DFT results

DFT (r2SCAN) predicts that NdAl3B4O12 in R32 has an elastic stiffness constant C11 of 400 GPa, an elastic stiffness constant C12 of 210 GPa, an elastic stiffness constant C13 of 105 GPa, an elastic stiffness constant C33 of 257 GPa, an elastic stiffness constant C44 of 74.7 GPa and an elastic stiffness constant C14 of 22.8 GPa.
DFT (r2SCAN) gives ScGeNbO6 in P4_2nm an elastic stiffness constant C11 of 284 GPa, an elastic stiffness constant C12 of 179 GPa, an elastic stiffness constant C13 of 146 GPa, an elastic stiffness constant C33 of 481 GPa, an elastic stiffness constant C44 of 98.1 GPa and an elastic stiffness constant C66 of 213 GPa.
DFT (r2SCAN) predicts that ZrLaF7 in P2_1 has an elastic stiffness constant C11 of 80.0 GPa, an elastic stiffness constant C12 of 49.2 GPa, an elastic stiffness constant C13 of 25.3 GPa, an elastic stiffness constant C22 of 51.1 GPa, an elastic stiffness constant C23 of 15.7 GPa and an elastic stiffness constant C33 of 110 GPa.
r2SCAN+rVV10 and r2SCAN gives chalcopyrite InLiTe2 an elastic stiffness constant C11 of 36.0 GPa, an elastic stiffness constant C12 of 21.2 GPa, an elastic stiffness constant C13 of 24.4 GPa, an elastic stiffness constant C33 of 40.3 GPa, an elastic stiffness constant C44 of 17.0 GPa and an elastic stiffness constant C66 of 14.4 GPa.
DFT (r2SCAN) gives Au3P11 in Cm an elastic stiffness constant C11 of 203 GPa, an elastic stiffness constant C12 of 19.8 GPa, an elastic stiffness constant C13 of 49.1 GPa, an elastic stiffness constant C22 of 109 GPa, an elastic stiffness constant C23 of 43.3 GPa and an elastic stiffness constant C33 of 104 GPa.
r2SCAN+U and HSE06 predicts that MnSc2SnO6 in R3 has an elastic stiffness constant C15 of 1.1 GPa.
DFT (r2SCAN) gives ZnCdS2 in P-4m2 an elastic stiffness constant C11 of 108 GPa, an elastic stiffness constant C12 of 36.4 GPa, an elastic stiffness constant C13 of 59.7 GPa, an elastic stiffness constant C33 of 92.2 GPa, an elastic stiffness constant C44 of 33.4 GPa and an elastic stiffness constant C66 of 13.9 GPa.
r2SCAN+rVV10 and r2SCAN gives Sn2HgMgP4 in I-4 an elastic stiffness constant C16 of -1.0 GPa.
DFT (r2SCAN) predicts that MgLaON in Pca2_1 has an elastic stiffness constant C11 of 105 GPa, an elastic stiffness constant C12 of 86.2 GPa, an elastic stiffness constant C13 of 67.0 GPa, an elastic stiffness constant C22 of 160 GPa, an elastic stiffness constant C23 of 97.4 GPa and an elastic stiffness constant C33 of 174 GPa.
r2SCAN and HSE06 gives Gd4Ca3O9 in R3 an elastic stiffness constant C11 of 189 GPa, an elastic stiffness constant C12 of 101 GPa, an elastic stiffness constant C13 of 63.5 GPa, an elastic stiffness constant C33 of 228 GPa, an elastic stiffness constant C44 of 31.1 GPa and an elastic stiffness constant C14 of 7.6 GPa.
r2SCAN+rVV10 and r2SCAN predicts that Al2GaSb3 in Cc has an elastic stiffness constant C46 of -8.9 GPa.
DFT (r2SCAN) predicts that Rb3Nb(O2)4 in I-42m has an elastic stiffness constant C11 of 77.3 GPa, an elastic stiffness constant C12 of 25.4 GPa, an elastic stiffness constant C13 of 16.0 GPa, an elastic stiffness constant C33 of 49.2 GPa, an elastic stiffness constant C44 of 10.9 GPa and an elastic stiffness constant C66 of 13.1 GPa.
r2SCAN+rVV10 and r2SCAN gives 3R-WSe2 an elastic stiffness constant C11 of 204 GPa, an elastic stiffness constant C12 of 43.1 GPa, an elastic stiffness constant C13 of 13.5 GPa, an elastic stiffness constant C33 of 43.6 GPa, an elastic stiffness constant C44 of 14.3 GPa and an elastic stiffness constant C14 of 3.5 GPa.
DFT (r2SCAN) predicts that Mg2Si2AsP3 in C2 has an elastic stiffness constant C11 of 119 GPa, an elastic stiffness constant C12 of 60.0 GPa, an elastic stiffness constant C13 of 39.4 GPa, an elastic stiffness constant C22 of 122 GPa, an elastic stiffness constant C23 of 54.9 GPa and an elastic stiffness constant C33 of 137 GPa.
DFT (r2SCAN) predicts that GaY3O6 in Cmc2_1 has an elastic stiffness constant C11 of 267 GPa, an elastic stiffness constant C12 of 80.5 GPa, an elastic stiffness constant C13 of 92.9 GPa, an elastic stiffness constant C22 of 251 GPa, an elastic stiffness constant C23 of 92.1 GPa and an elastic stiffness constant C33 of 314 GPa.
DFT (r2SCAN) predicts that ZnCu2SiTe2Se2 in C2 has an elastic stiffness constant C46 of 1.1 GPa.
r2SCAN+rVV10 and r2SCAN predicts that C3H4AgN3 in Pna2_1 has an elastic stiffness constant C44 of 5.7 GPa, an elastic stiffness constant C55 of 5.5 GPa and an elastic stiffness constant C66 of 9.4 GPa.
r2SCAN and HSE06 predicts that NaGdMgWO6 in P21 has an elastic stiffness constant C44 of 80.3 GPa, an elastic stiffness constant C55 of 78.9 GPa, an elastic stiffness constant C66 of 78.9 GPa, an elastic stiffness constant C15 of 4.1 GPa, an elastic stiffness constant C25 of -1.2 GPa and an elastic stiffness constant C35 of 6.5 GPa.
DFT (r2SCAN) predicts that Sn2P2S6 in Pc has an elastic stiffness constant C11 of 45.4 GPa, an elastic stiffness constant C12 of 7.2 GPa, an elastic stiffness constant C13 of 8.7 GPa, an elastic stiffness constant C22 of 23.7 GPa, an elastic stiffness constant C23 of 10.9 GPa and an elastic stiffness constant C33 of 19.5 GPa.
DFT (r2SCAN) predicts that Ba5Si2N6 in P2_12_12_1 has an elastic stiffness constant C44 of 21.7 GPa, an elastic stiffness constant C55 of 23.5 GPa and an elastic stiffness constant C66 of 28.3 GPa.
r2SCAN+rVV10 and r2SCAN predicts that ZnHgTe2 in Cm has an elastic stiffness constant C44 of 22.9 GPa, an elastic stiffness constant C55 of 19.1 GPa, an elastic stiffness constant C66 of 13.6 GPa, an elastic stiffness constant C15 of 2.2 GPa, an elastic stiffness constant C25 of 5.4 GPa and an elastic stiffness constant C35 of -8.0 GPa.
DFT (r2SCAN) gives ThCa2Si8O20 in I422 an elastic stiffness constant C11 of 210 GPa, an elastic stiffness constant C12 of 83.6 GPa, an elastic stiffness constant C13 of 90.2 GPa, an elastic stiffness constant C33 of 199 GPa, an elastic stiffness constant C44 of 53.2 GPa and an elastic stiffness constant C66 of 41.6 GPa.
DFT (r2SCAN) predicts that Sc2TeO6 in P321 has an elastic stiffness constant C11 of 271 GPa, an elastic stiffness constant C12 of 115 GPa, an elastic stiffness constant C13 of 130 GPa, an elastic stiffness constant C33 of 225 GPa, an elastic stiffness constant C44 of 81.5 GPa and an elastic stiffness constant C14 of -1.5 GPa.
DFT (r2SCAN) gives Mg3BaGeN4 in Cm an elastic stiffness constant C11 of 196 GPa, an elastic stiffness constant C12 of 75.9 GPa, an elastic stiffness constant C13 of 67.1 GPa, an elastic stiffness constant C22 of 222 GPa, an elastic stiffness constant C23 of 65.8 GPa and an elastic stiffness constant C33 of 190 GPa.